Zr₃Ti₂TaN₆ (C2/m) by r2SCAN+SOC -> density of states within about 0.4 eV of the Fermi energy 0.387 states/eV per atom
TaW₃ (P4/mmm), Zr_Ta center, site fraction 1/8 by GGA-PBEsol -> density of states within about 0.4 eV of the Fermi energy 0.424 states/eV per atom
Hf2TaSe3Te3 (P1) by rVV10 -> density of states within about 0.4 eV of the Fermi energy 0.424 states/eV per atom
HfTa₂VC₃ (R3m), Hf_V⁰ center, 28-atom simulation cell by DFT-LDA -> density of states within about 0.4 eV of the Fermi energy 0.558 states/eV per atom
PdAsS (P2₁3) by GGA-PBEsol -> density of states within about 0.4 eV of the Fermi energy 0.444 states/eV per atom
C49 HfSi2 (Cmcm), Ga substituting for Si (next to 6 Hf and 2 Si), 5% Ga by HSE -> density of states within about 0.4 eV of the Fermi energy 0.181 states/eV per atom
AgBiF₅ (C2/c) by HSE -> density of states within about 0.4 eV of the Fermi energy 0.157 states/eV per atom
SnHfNb₂S₈ (P2/m) by HSE03 -> density of states within about 0.4 eV of the Fermi energy 0.361 states/eV per atom
Sc4SiTe3 (I4/mmm), P substituting for Te (site 1 of 2), 1 in 15 by DFT-LDA -> density of states within about 0.4 eV of the Fermi energy 0.456 states/eV per atom
MnFe₈Pt₃ (Cmmm), Fe_Pt⁰ center (next to 10 Fe and 2 Mn), 24-atom simulation cell by r2SCAN+SOC (remark: not the ground state) -> density of states within about 0.4 eV of the Fermi energy 0.771 states/eV per atom, cell spin magnetic moment 58.05 μ_B, highest spin moment of any atom 3.610 μ_B, maximum absolute local orbital moment 0.076 μ_B
Pt3Cu8 (C2/m) by HSEsol (remark: doubtful: the k-mesh, or the interpolation on it, may be too coarse) -> density of states within about 0.4 eV of the Fermi energy 0.221 states/eV per atom
L12 FePd₃ by TM -> density of states within about 0.4 eV of the Fermi energy 0.920 states/eV per atom, degree of spin polarisation around E_F -48.35 %, highest spin moment of any atom 3.323 μ_B [experimental value: ordered moment 3.1 μB (ordered, for Fe)]
WMo₂SnS₈ (P3m1), V_Mo⁰ center (site 2 of 2), 36-atom simulation cell by HSE -> density of states within about 0.4 eV of the Fermi energy 0.045 states/eV per atom
Sr₂Ga₃Al (P6̄m2), V_Al⁰ center, 24-atom simulation cell by r²SCAN -> density of states within about 0.4 eV of the Fermi energy 0.427 states/eV per atom
AuIn₂ (Fm3̄m), Ti_Au center, site fraction 1/8 by GGA-PBEsol -> density of states within about 0.4 eV of the Fermi energy 0.442 states/eV per atom
WSnS₄ (Pmmn) by HSE -> density of states within about 0.4 eV of the Fermi energy 0.217 states/eV per atom
Mg₂LaPt₂ (I4/mmm) by DFT-LDA -> density of states within about 0.4 eV of the Fermi energy 0.473 states/eV per atom
Hf5Fe2Au (I4/mcm), neutral Fe-on-Au antisite, 32-atom cell by mBEEF -> density of states within about 0.4 eV of the Fermi energy 0.893 states/eV per atom
Ga3B5N4As4 (Cm) by rev-vdW-DF2 (remark: doubtful) -> density of states within about 0.4 eV of the Fermi energy 0.129 states/eV per atom
TiMnTe₄ (P3̄m1), Nb_Ti center, site fraction 1/4 by DFT-LDA -> density of states within about 0.4 eV of the Fermi energy 0.707 states/eV per atom, degree of spin polarisation around E_F -16.09 %, highest spin moment of any atom 2.753 μ_B
Au₄Ag₅InSn₂ (P3m1) by MS-PBEl -> density of states within about 0.4 eV of the Fermi energy 0.303 states/eV per atom
Ti₃Cr₃CN₅ (P3m1), V_N⁰ center (site 4 of 5), 48-atom simulation cell by r2SCAN+rVV10 (remark: not the ground state) -> density of states within about 0.4 eV of the Fermi energy 0.367 states/eV per atom, degree of spin polarisation around E_F 28.68 %, cell spin magnetic moment 32.67 μ_B, highest spin moment of any atom 2.586 μ_B
Au12Ag3Zn (P4/mmm), neutral Au vacancy (site 1 of 5), 32-atom cell by BEEF-vdW -> density of states within about 0.4 eV of the Fermi energy 0.290 states/eV per atom
PtAu₂Zn (P4mm), Al_Zn center, site fraction 1/8 by HSEsol -> density of states within about 0.4 eV of the Fermi energy 0.245 states/eV per atom